First-principles data

- BiSe2 in P63/mmc: PBE+D3(BJ) density 7.584 g/cm³, mean distance to the nearest neighbour 2.931 Å, lattice constant a 3.992 Å, lattice constant c 11.64 Å, shortest distance from Bi to another atom 2.931 Å
- ordered Mg$_{0.5}$Zn$_{0.5}$Te in R3m, #160: PBE density 4.476 g/cm³, mean distance to the nearest neighbour 2.715 Å, lattice constant a 4.479 Å, lattice constant c 22.10 Å, mean distance from the Te site to its 4 nearest neighbours 2.750 Å
- ScInGa2O6 in R3, R3 order with 50% unlike pairs: PBEsol density 6.000 g/cm³, mean distance to the nearest neighbour 1.986 Å, lattice constant a 5.208 Å, lattice constant c 27.94 Å
- CaSnS2 in Cmmm: r2SCAN density 3.873 g/cm³, mean distance to the nearest neighbour 2.875 Å, lattice constant a 5.750 Å, lattice constant b 5.778 Å, lattice constant c 5.754 Å, mean distance from the Ca site to its 6 nearest neighbours 2.880 Å
- AlC$_2$N in Pmm2, #25: PBEsol density 3.310 g/cm³, mean distance to the nearest neighbour 1.659 Å, lattice constant a 2.693 Å, lattice constant b 2.797 Å, lattice constant c 4.329 Å, mean distance from the Al site to its 4 nearest neighbours 1.893 Å
- strontium zirconate (SrZrO$_3$) in Imma, #74: r2SCAN density 4.853 g/cm³, mean distance to the nearest neighbour 2.181 Å, lattice constant a 5.545 Å, lattice constant b 10.66 Å, lattice constant c 5.250 Å, mean distance from the Sr site to its 4 nearest neighbours 2.354 Å [expt.: SrZrO3 (Pnma): density = 5.48 g/cm³]
- Ru$_3$NiGeSi$_3$ in Pm, #6: r2SCAN density 8.021 g/cm³, mean distance to the nearest neighbour 2.397 Å, lattice constant a 5.675 Å, lattice constant b 3.004 Å, lattice constant c 6.300 Å, β of the conventional cell 90.14 °
- GaScO$_3$ in R$\bar{3}$c, #167: r2SCAN density 4.660 g/cm³, mean distance to the nearest neighbour 1.861 Å, lattice constant a 5.258 Å, lattice constant c 14.53 Å, mean distance from the Ga site to its 3 nearest neighbours 1.798 Å
- ordered SrHf$_{0.5}$Ti$_{0.5}$O$_3$ in Fm$\bar{3}$m, #225, (001) in-plane biaxial strain of +0.8%: PBE density 6.160 g/cm³, mean distance to the nearest neighbour 2.164 Å, shortest distance from O to its first shell of neighbours 1.958 Å, longest distance from O to its first shell of neighbours 2.090 Å, strain normal to the (001) plane -0.428 %
- B$_8$N$_7$Sb in Fmm2, #42: rev-vdW-DF2 density 3.039 g/cm³, mean distance to the nearest neighbour 1.524 Å, lattice constant a 5.382 Å, lattice constant b 13.34 Å, lattice constant c 9.323 Å, mean distance from the Sb site to its 3 nearest neighbours 1.862 Å
- LaZnSb$_2$ in P4/nmm, #129: PBEsol density 7.392 g/cm³, mean distance to the nearest neighbour 3.003 Å, lattice constant a 4.502 Å, lattice constant c 9.928 Å, mean distance from the Zn site to its 8 nearest neighbours 2.975 Å
- Ca1 Mn1 Ni1 P2 in I$\bar{4}$m2, No. 119: PBEsol density 5.044 g/cm³, mean distance to the nearest neighbour 2.379 Å, lattice constant a 3.779 Å, lattice constant c 9.944 Å, mean distance from the Ni site to its 4 nearest neighbours 2.230 Å
- CdVN$_2$ in R$\bar{3}$m, #166: PBE density 7.102 g/cm³, mean distance to the nearest neighbour 2.159 Å, lattice constant a 3.029 Å, lattice constant c 16.90 Å, mean distance from the Cd site to its 6 nearest neighbours 2.460 Å
- NiRu in P4/mmm: LDA density 11.37 g/cm³, mean distance to the nearest neighbour 2.545 Å, lattice constant a 2.545 Å, lattice constant c 3.601 Å, mean distance from the Ru site to its 12 nearest neighbours 2.546 Å
- TiSiC$_2$ in Pmm2, #25: rev-vdW-DF2 density 3.685 g/cm³, mean distance to the nearest neighbour 1.788 Å, lattice constant a 2.572 Å, lattice constant b 2.962 Å, lattice constant c 5.913 Å, mean distance from the Ti site to its 4 nearest neighbours 2.362 Å
- antifluorite Na2S in Fm-3m, +1.6% biaxial strain in the (001) plane: PBE density 1.794 g/cm³, mean distance to the nearest neighbour 2.863 Å, shortest distance from Na to its first shell of neighbours 2.863 Å, longest distance from Na to its first shell of neighbours 2.863 Å, strain normal to the (001) plane -0.889 % [expt.: unstrained Na2S (Fm-3m): density = 1.9 g/cm³]
- VRuSi in P$\bar{6}$2m, #189: PBE density 7.293 g/cm³, mean distance to the nearest neighbour 2.463 Å, lattice constant a 6.375 Å, lattice constant c 3.496 Å, mean distance from the V site to its 15 nearest neighbours 2.892 Å
- Hf$_2$AlC MAX phase in P6$_3$/mmc, #194: r2SCAN density 9.970 g/cm³, mean distance to the nearest neighbour 2.443 Å, lattice constant a 3.259 Å, lattice constant c 14.34 Å, mean distance from the Hf site to its 3 nearest neighbours 2.256 Å [expt.: density = 9.94 g/cm³ (theoretical density from lattice parameters), a = 3.28, c = 14.36 Å]
- Li$_2$AgVO$_4$ in P$\bar{6}$m2, #187: PBEsol density 4.106 g/cm³, mean distance to the nearest neighbour 1.907 Å, lattice constant a 3.428 Å, lattice constant c 9.407 Å, mean distance from the V site to its 5 nearest neighbours 1.893 Å
- Zr10AlGaPb6 in P-31m: r2SCAN density 9.347 g/cm³, mean distance to the nearest neighbour 2.894 Å, lattice constant a 8.809 Å, lattice constant c 5.953 Å, mean distance from the Pb site to its 9 nearest neighbours 3.098 Å
- trigonal selenium in P3$_1$21, #152: r²SCAN+D3(BJ) density 4.856 g/cm³, mean distance to the nearest neighbour 2.384 Å, lattice constant c 5.021 Å, shortest distance from Se to another atom 2.384 Å [expt.: density = 4810 kg/m³ (grey), a = 4.364, c = 4.959 Å (metallic, hexagonal A8, 298 K)]
- CoNi$_2$Fe$_2$ in R3m, #160: PBEsol density 8.934 g/cm³, mean distance to the nearest neighbour 2.465 Å, lattice constant a 2.466 Å, lattice constant c 30.48 Å, mean distance from the Fe site to its 12 nearest neighbours 2.476 Å
- α-cobalt: PBE density 9.030 g/cm³, mean distance to the nearest neighbour 2.475 Å, lattice constant a 2.493 Å, lattice constant c 4.028 Å, mean distance from the Co site to its 12 nearest neighbours 2.484 Å [expt.: density = 8.9 g/cm³ (α, hcp, 293 K), a = 2.507, c = 4.069 Å (293 K)]
- SiZr$_2$TiO$_8$ in Pmm2, #25: LDA density 5.319 g/cm³, mean distance to the nearest neighbour 1.881 Å, lattice constant a 3.365 Å, lattice constant b 6.922 Å, lattice constant c 5.179 Å, mean distance from the Si site to its 8 nearest neighbours 2.126 Å
- WTe3O12 in Pmm2: rVV10 density 6.376 g/cm³, mean distance to the nearest neighbour 1.901 Å, lattice constant a 3.808 Å, lattice constant b 3.871 Å, lattice constant c 13.40 Å, mean distance from the Te site to its 5 nearest neighbours 1.976 Å
- NbZrN$_2$ in P$\bar{6}$m2, #187: PBEsol density 7.969 g/cm³, mean distance to the nearest neighbour 2.215 Å, lattice constant a 3.042 Å, lattice constant c 5.517 Å, mean distance from the Nb site to its 6 nearest neighbours 2.196 Å
- Cr$_2$As in P4/nmm, #129: LDA density 8.057 g/cm³, mean distance to the nearest neighbour 2.402 Å, lattice constant a 3.453 Å, lattice constant c 6.186 Å, mean distance from the Cr site to its first shell of neighbours 2.532 Å [expt.: density = 7.04 g/cm³ (tetragonal, 298 K), a = 3.62, c = 6.346 Å (Cu2Sb type, X-ray diffraction)]
- Hf2PbSiO8 in I-4m2: PBEsol density 8.186 g/cm³, mean distance to the nearest neighbour 1.879 Å, lattice constant a 6.714 Å, lattice constant c 6.483 Å, mean distance from the Hf site to its first shell of neighbours 2.137 Å
- baddeleyite titanium dioxide: PBEsol density 4.624 g/cm³, mean distance to the nearest neighbour 1.914 Å, lattice constant a 4.784 Å, lattice constant b 4.866 Å, lattice constant c 5.004 Å, β of the conventional cell 100.0 ° [expt.: density = 4.72 g/cm³ (akaogiite)]
- NbSiC2 in Pm: r2SCAN density 4.906 g/cm³, mean distance to the nearest neighbour 1.941 Å, lattice constant a 5.669 Å, lattice constant b 3.204 Å, lattice constant c 13.51 Å, β of the conventional cell 91.12 °
- Cr1 Ta1 Te4 in Cmmm, No. 65: PBEsol density 7.709 g/cm³, mean distance to the nearest neighbour 2.654 Å, lattice constant a 9.101 Å, lattice constant b 9.273 Å, lattice constant c 3.794 Å, mean distance from the Te site to its 3 nearest neighbours 2.686 Å
- Sn6GePb9 in R3m: PBE density 6.882 g/cm³, mean distance to the nearest neighbour 2.918 Å, lattice constant a 4.823 Å, lattice constant c 95.22 Å, mean distance from the Pb site to its 4 nearest neighbours 2.992 Å